formula; symmetry; functional; result
Cl5Cs2Tl; Pnma; r2SCAN+rVV10; "main component Vzz of the EFG tensor at Tl -12.5 ×10²¹ V/m²; electric field gradient asymmetry η at the thallium nucleus 0.66"
NaLiIrCl6; P-31c; r²SCAN; "main component Vzz of the EFG tensor at Na -0.22 ×10²¹ V/m²; electric field gradient asymmetry η at the sodium nucleus 0.00; magnitude of CQ(Na) 0.560 MHz; frequency of the uppermost Na NQR line 0.280 MHz; main component Vzz of the EFG tensor at Li 0.02 ×10²¹ V/m²; main component Vzz of the EFG tensor at Cl 20.8 ×10²¹ V/m²"
F2Mn2ORa2Se2; I4/mmm; r²SCAN; "main component Vzz of the EFG tensor at O -4.82 ×10²¹ V/m²; electric field gradient asymmetry η at the oxygen nucleus 0.00; magnitude of CQ(O) 2.98 MHz; frequency of the uppermost O NQR line 0.895 MHz; main component Vzz of the EFG tensor at Se 0.50 ×10²¹ V/m²; electric field gradient asymmetry η at the selenium nucleus 0.00"
CsNa2VSe4; I-42m; r2SCAN+rVV10; "main component Vzz of the EFG tensor at Cs -2.54 ×10²¹ V/m²; electric field gradient asymmetry η at the cesium nucleus 0.00; magnitude of CQ(Cs) 0.211 MHz; frequency of the uppermost Cs NQR line 0.045 MHz; main component Vzz of the EFG tensor at Na 1.24 ×10²¹ V/m²; electric field gradient asymmetry η at the sodium nucleus 0.00"
SnYbZn; P6_3mc; r²SCAN; "main component Vzz of the EFG tensor at Zn 2.66 ×10²¹ V/m²; electric field gradient asymmetry η at the zinc nucleus 0.00; magnitude of CQ(Zn) 7.85 MHz; frequency of the uppermost Zn NQR line 2.35 MHz; main component Vzz of the EFG tensor at Sn 2.75 ×10²¹ V/m²; electric field gradient asymmetry η at the tin nucleus 0.00"
Ca2Cl8MgSn; P2/m; r2SCAN+rVV10; "main component Vzz of the EFG tensor at Ca -0.61 ×10²¹ V/m²; electric field gradient asymmetry η at the calcium nucleus 0.75; magnitude of CQ(Ca) 0.599 MHz; frequency of the uppermost Ca NQR line 0.121 MHz; main component Vzz of the EFG tensor at Mg 0.44 ×10²¹ V/m²; electric field gradient asymmetry η at the magnesium nucleus 0.46"
Al2Ca2MgO12Si3; P1; r²SCAN; "main component Vzz of the EFG tensor at Mg -0.40 ×10²¹ V/m²; electric field gradient asymmetry η at the magnesium nucleus 0.46; magnitude of CQ(Mg) 1.92 MHz; frequency of the uppermost Mg NQR line 0.555 MHz"
CoIrSc2; P4/mmm; r²SCAN; "main component Vzz of the EFG tensor at Sc -0.14 ×10²¹ V/m²; electric field gradient asymmetry η at the scandium nucleus 0.00; magnitude of CQ(Sc) 0.723 MHz; frequency of the uppermost Sc NQR line 0.155 MHz; main component Vzz of the EFG tensor at Co 0.79 ×10²¹ V/m²; electric field gradient asymmetry η at the cobalt nucleus 0.00"
Ag3CaF12Li4; Im-3; r²SCAN; "main component Vzz of the EFG tensor at Ca 0.00 ×10²¹ V/m²; main component Vzz of the EFG tensor at F 8.80 ×10²¹ V/m²; electric field gradient asymmetry η at the fluorine nucleus 0.05"
Ca3RhC4; C2/m; r²SCAN; "main component Vzz of the EFG tensor at Rh -23.3 ×10²¹ V/m²; electric field gradient asymmetry η at the rhodium nucleus 0.23"
Ga5MnZr; P4/mmm; r²SCAN; "main component Vzz of the EFG tensor at Zr -2.91 ×10²¹ V/m²; electric field gradient asymmetry η at the zirconium nucleus 0.00; magnitude of CQ(Zr) 12.4 MHz; frequency of the uppermost Zr NQR line 3.72 MHz; main component Vzz of the EFG tensor at Mn 1.94 ×10²¹ V/m²; electric field gradient asymmetry η at the manganese nucleus 0.00"
Cl6Fr2RbSc; Fm-3m; r2SCAN+rVV10; "main component Vzz of the EFG tensor at Fr 0.00 ×10²¹ V/m²; main component Vzz of the EFG tensor at Rb 0.00 ×10²¹ V/m²; main component Vzz of the EFG tensor at Sc 0.00 ×10²¹ V/m²; main component Vzz of the EFG tensor at Cl 4.07 ×10²¹ V/m²; electric field gradient asymmetry η at the chlorine nucleus 0.00; magnitude of CQ(Cl) 8.04 MHz"
MgCoCm2O6; P2_1/c; r2SCAN+U; "main component Vzz of the EFG tensor at Mg -0.177 ×10²¹ V/m²; electric field gradient asymmetry η at the magnesium nucleus 0.93; magnitude of CQ(Mg) 0.851 MHz; frequency of the uppermost Mg NQR line 0.228 MHz; main component Vzz of the EFG tensor at Co 14.3 ×10²¹ V/m²; electric field gradient asymmetry η at the cobalt nucleus 0.20"
ordered Rb0.5K0.5ZnAs; P-3m1; r2SCAN+rVV10; "main component Vzz of the EFG tensor at Rb -5.43 ×10²¹ V/m²; electric field gradient asymmetry η at the rubidium nucleus 0.00; magnitude of CQ(Rb) 17.5 MHz; frequency of the uppermost Rb NQR line 8.76 MHz; main component Vzz of the EFG tensor at K -1.33 ×10²¹ V/m²; electric field gradient asymmetry η at the potassium nucleus 0.00"
CuP2S6; C2/c; r²SCAN; "main component Vzz of the EFG tensor at Cu 4.69 ×10²¹ V/m²; electric field gradient asymmetry η at the copper nucleus 0.05; magnitude of CQ(Cu) 25.0 MHz; frequency of the uppermost Cu NQR line 12.5 MHz; main component Vzz of the EFG tensor at P -3.59 ×10²¹ V/m²; electric field gradient asymmetry η at the phosphorus nucleus 0.75"
alpha-rhenium dioxide; -; r²SCAN; "main component Vzz of the EFG tensor at Re 7.28 ×10²¹ V/m²; electric field gradient asymmetry η at the rhenium nucleus 0.17; magnitude of CQ(Re) 342 MHz; frequency of the uppermost Re NQR line 102 MHz"